First-principles data

formula & space group & case & theory & remark & vacuum work function [eV] & expt. \\
\hline
Al2BP2As & I-4m2 & (100) surface, 5.5 Å film & HSE06 & doubtful & 5.40 & - \\
NiAuAgIn2(11-20) & No. 156 & thickness t = 8.8 Å & optB86b-vdW & - & 4.56 & - \\
Nb11W & Immm & (001) surface, 9.8 Å film & PBEsol & - & 3.70 & - \\
SrLaIn & - & (10-10)-oriented film, ~10 Å thick & HSEsol & - & 3.34 & - \\
WCr2 & - & (10-10)-oriented film, ca. 8 Å thick, outermost chromium exchanged for iron & PBEsol & - & 4.71 & - \\
InGaO2(10-10) & No. 166 & thickness t = 4.3 Å & r2SCAN & doubtful & 4.94 & - \\
Pd2Te2SeS & No. 156 & nanosheet, 3-layer slab & LDA & doubtful & 5.96 & - \\
Ag4CuIn & Amm2 & (010) surface, 8.8 Å film & PBEsol & - & 4.16 & - \\
PdCu8 & - & (100)-oriented film, t_film ≈ 12 Å, surface ∥ parent {110}_cubic, outermost Cu → Au & WC & - & 4.96 & - \\
Nb3WMo6 & P21/m & (010) surface, 6.7 Å film & HSE06 & - & 4.70 & - \\
Nb2MoGe6(001) & No. 21 & thickness t = 20.1 Å & LDA & - & 4.27 & - \\
Ni2CuAl(100) & No. 139 & thickness t = 7.4 Å & HSE06 & - & 4.56 & - \\
IrCo2NiGa4(11-20) & No. 166 & thickness t = 6.2 Å & r2SCAN & - & 4.84 & - \\
PtAg2Cu3 & R3m & (11-20) surface, 8.1 Å film & HSE06 & - & 4.30 & - \\
Ti4Co5Ag & P4/mmm & (110) surface, 6.3 Å film & BEEF-vdW & - & 4.47 & - \\
La4YCu5(110) & No. 123 & thickness t = 5.0 Å & BLYP & - & 1.51 & - \\
Ag3Al & P-6m2 & (11-20) surface, 5.8 Å film & AM05 & - & 3.89 & - \\
Sc3Zr2N4(10-11) & No. 166 & thickness t = 11.0 Å & r2SCAN+SOC & - & 3.65 & - \\
La2ScAg & P4mm & (110) surface, 10.0 Å film & r2SCAN+SOC & - & 2.91 & - \\
SrMgAg(100) & No. 62 & thickness t = 7.7 Å & r2SCAN & - & 3.31 & - \\
Ca2PtAu(100) & No. 11 & thickness t = 10.8 Å & HSE06 & - & 2.49 & - \\
ZnIn2S4 (zinc indium sulfide) & No. 160 & nanosheet, 1-layer slab & rev-vdW-DF2 & doubtful & 4.55 & - \\
Hg (mercury) & No. 194 & (10-10) surface plane, thickness t = 11.0 Å & r2SCAN & - & 4.52 & Hg (solid, R-3m): work function 4.46 eV (polycrystal, 173 K, photoemission) \\
Ti4MoN4(100) & No. 87 & thickness t = 9.9 Å & HISS & - & 2.77 & - \\
ScTiCu4Al2 & I41/amd & (110) surface, 4.3 Å film & r2SCAN & - & 4.05 & - \\
Ti2RuNi2Al5(101) & No. 123 & thickness t = 8.6 Å & PBEsol & - & 3.97 & - \\
CaLa2O2(100) & No. 139 & thickness t = 8.2 Å & HSE06 & - & 2.47 & - \\
Y3AsS2(10-10) & No. 164 & thickness t = 6.8 Å & PBEsol & - & 3.44 & - \\
Ir2Rh(0001) & No. 164 & thickness t = 19.8 Å & r2SCAN & - & 5.55 & - \\
VWAl(11-20) & No. 156 & thickness t = 8.7 Å & MS0 & - & 4.52 & - \\
HfRhAs & P-62m & (10-10) surface, 17.2 Å film & r2SCAN & - & 3.72 & - \\
VB3 & R-3m & (11-20) surface, 4.4 Å film & HSE06 & - & 4.84 & - \\